Computed values

HSE06 ΔSCF on r²SCAN+rVV10 geometries run on clean InP(110) surface, surface P atom (bonded to 2 In, and to O of the adsorbate; 1.3 Å above the adsorbate-free surface's top heavy atom) beside intact adsorbed O2, coverage 0.68 per nm² (remark: its lab check passed, but had no case like this; a bond of the surface opens) finished: P 2p3/2 BE (vs. E_vac of the adsorbate-free surface, one-point calibration to experiment) = 134.34 eV, P 2p3/2 chemical shift referenced to the substrate's own P 2p3/2 line = 1.00 eV
PBEsol ΔSCF on r²SCAN+rVV10 geometries run on fluorinated (-111) surface of monoclinic HfO2 with 18.3 F atoms per nm², P atom (bonded to 3 H, and to Hf of the surface) of intact adsorbed PH3, coverage 0.76 per nm² (remark: its lab check passed, but had no case like this; the surface is metastable, as it has a lower form; a bond of the surface opens) finished: P 2p3/2 BE (vs. E_vac of the adsorbate-free surface, one-point calibration to experiment) = 137.39 eV